## fluorinated cubic bixbyite In2O3(111) with F density 10.1 nm⁻², etch step *InF3 + *O + HF(g) + H2O(g) → *InF3-F + *O-H + H2O(g) (HF splitting its H-F bond over InF3 and O, with H2O as the proton's relay), at a site with one In that starts bonded to O at 2.09, O at 2.17, O at 2.29, F at 2.11, F at 2.16 and F at 2.24 Å, 1.78 nm² cell
r²SCAN+rVV10 results
remark: the surface has many forms, and lower ones may exist
zero-point correction to the activation barrier (from the adsorbed state): -0.08 eV
zero-point correction to the transition-state energy (relative to the separated reactants): 0.12 eV
zero-point correction to the co-adsorption energy of both molecules before reaction: 0.20 eV

## the aqueous cleavage of the Si-Si bond of Si(OH)2-Si on an edge of a ten-atom cage cut from silicon and capped with H, as on a (100) face (a cluster model of silicon) by F⁻ with NH4⁺, 3 further explicit waters, etchant at 1 mol/L, its parts already together, associative path
PBE0-D3(BJ)/SMD//B3LYP-D4 results
remark: this method missed its lab check
Gibbs energy of the product complex relative to the separated reactants (25 °C): -47.7 kJ/mol

## cubic Os-Al compound OsAl (space group Pm-3m, No. 221), vacancy-mediated Rh diffusion, substitutional on the Os site, paired with an Os vacancy, chemical potentials limited by the elemental phases or spontaneous vacancy formation, competing compounds neglected
RPBE on r²SCAN geometries results
remark: the same calculation in r2SCAN missed its lab check; diffusion in real samples may be far faster
activation energy of diffusion with equilibrium vacancies (Os-rich): 3.97 eV
activation energy of diffusion with equilibrium vacancies (Al-rich): 3.24 eV

## Os monomer on Ti(0001)
transition-state theory on PBEsol results
remark: the same calculation in r2SCAN+rVV10 missed its lab check on barriers; the program warned about an electronic state
rate per path of hopping in the easiest direction (25 °C): 5.8e+06 s⁻¹
rate per path of hopping in the easiest direction (100 °C): 7.4e+07 s⁻¹
rate per path of hopping in the easiest direction (250 °C): 1.3e+09 s⁻¹
rate per path of hopping in the easiest direction (400 °C): 6.7e+09 s⁻¹

## a-In-Zn-O (cation ratio In:Zn = 2:1), O atom (bonded to 3 In and 1 Zn; 3.68 Å from the defect) at an O vacancy holding one H (charge +1; as H on metal; the missing O was bonded to 4 In; nearest metals In at 2.1 Å, In at 2.2 Å, In at 2.4 Å, In at 2.8 Å and Zn at 3.7 Å)
DFT-r2SCAN results
remark: not checked against measurements; a learned potential made the glass; the structure isn't a minimum in HSE06; without the cell's charged background, about 0.2 eV higher per unit of positive charge; with the core hole its sign may differ
initial-state O 1s binding-energy shift (relative to its element's mean in the defect-free film): 0.18 eV
initial-state O 1s binding-energy shift (relative to the same atom without the defect): -0.04 eV

## oxygen interstitial defect in amorphous In-Ga-Zn oxide of metal composition In:Ga:Zn = 4:1:1, where the defect of charge 0 is a peroxide species, first O coordinated to Zn at 2.01 Å and In at 2.21 and 2.65 Å, second to In at 2.20 and 2.26 Å
DFT-r2SCAN results
remark: a learned potential made the glass; not checked against measurements, and a related check on crystals missed; one site in one model; includes a lasting rearrangement of the glass
transition level above valence band (0/-2): 0.98 eV

## a-In-Ga-O (cation ratio In:Ga = 1:5), O atom (bonded to 3 Ga; 2.87 Å from the defect) at an O vacancy (charge 0; the missing O was bonded to 3 Ga; nearest metals Ga at 1.5 Å, Ga at 1.5 Å, Ga at 3.4 Å, Ga at 3.7 Å and Ga at 3.7 Å)
HSE06 on r²SCAN geometries results
remark: such values missed their lab check; a learned potential made the glass; includes a lasting rearrangement of the glass
quadrupole coupling C_Q of ¹⁷O: 5.05 MHz

## (MeCp)PtMe3 on the bare (110) face of Ta, coverage 0.81 per nm², reacted: split into PtC8H13 (on Ta) and CH3 (on Ta), 4 Pt-C bonds opened
rev-vdW-DF2 results
remark: the same calculation in r2SCAN+rVV10 missed its lab check; other products may be lower
reactive adsorption energy from the gas (negative if exothermic): -5.02 eV

## cubic gallium antimonide (GaSb) (space group F-43m, No. 216), PKA on the Ga sublattice, 144-atom simulation box at 0 K, one trajectory at recoil energy 24.8 eV, 4 bonded Sb neighbours, knock-on along [-1 0.15 0.55] at 46° to the direction towards one of them, Sb atom 4.9 Å forward along the recoil axis and 1.2 Å off it
r²SCAN molecular dynamics results
kinetic energy of the struck atom (at 5.39 fs): 24.10 eV
kinetic energy of the struck atom (at 8.16 fs): 23.28 eV
kinetic energy of the struck atom (at 12.41 fs): 21.70 eV
kinetic energy of the struck atom (at 18.32 fs): 19.90 eV
kinetic energy of the struck atom (at 25.96 fs): 19.37 eV
kinetic energy of the struck atom (at 38.46 fs): 16.77 eV

## a-In-Zn-O (cation ratio In:Zn = 5:1), O atom (bonded to 3 In; 2.75 Å from the defect) at interstitial H (charge -1; as a hydroxyl; nearest metals Zn at 2.6 Å, In at 2.6 Å, In at 2.7 Å, In at 2.8 Å and In at 2.8 Å)
DFT-r2SCAN results
remark: not checked against measurements; a learned potential made the glass; it may ionize in a larger cell; metals trap two of the electrons, and in HSE06 such forms are almost never as stable as charge +1; includes a lasting rearrangement of the glass; without the cell's charged background, about 0.2 eV higher per unit of positive charge; with the core hole its sign may differ
initial-state O 1s binding-energy shift (relative to its element's mean in the defect-free film): -0.90 eV
initial-state O 1s binding-energy shift (relative to the same atom without the defect): -0.16 eV

## HCOOH* → HCOO* + H* on Mo(321) precovered with 6.3 Br/nm², surface cell area 1.11 nm²
optB88-vdW//rev-vdW-DF2 results
remark: the same calculation in rev-vdW-DF2 missed its lab check on clean surfaces' barriers
activation barrier from the adsorbed reactant: 0.28 eV
reverse activation barrier from the separately adsorbed products: 1.42 eV
energy of the transition state less that on the clean surface, both relative to the gas: 0.49 eV

## the reaction SiH3Cl* → SiH2Cl* + H* on Ru/Si-terminated CsCl-type RuSi(110) precovered with 13.4 O per nm², 0.97 nm² cell
harmonic transition-state theory on RPBE//rev-vdW-DF2 results
remark: the layer has a lower arrangement that the search missed; the surface itself rearranges; counts from the reactant's rearranged layer; may include a further rebuilding of the surface; may be too fast, as any rise to the separated fragments isn't counted
log10 of the reaction probability per collision from the gas (300 °C, if the layer doesn't block it): -25.1